Compound  Symmetry  System  Method  Density of states within about 0.4 eV of the Fermi level [states/eV per atom]
Co2ZrSi2  I4/mmm  Cd substituting for Co, 10% Cd  r2SCAN+rVV10+SOC  0.557
TaNb2CN2  P-6m2  Cl substituting for N (next to 3 Nb and 3 Ta), 1 in 16  SG4  0.331
CrMo2CN2  P-6m2  -  GGA-PBEsol  0.561
AuCu2Sn3  P-3m1  neutral Au interstitial, 36-atom cell  GGA-PBEsol  0.311